DFT results

When a dilute Eu impurity in HfRhSi [No. 62] is calculated with r²SCAN, the solution energy of Eu on the Hf site is 0.21 eV, the E_sol(Eu_Hf) at the solubility limit is 1.29 eV and the ΔV per Eu-for-Hf substitution is 8.2 Å^3.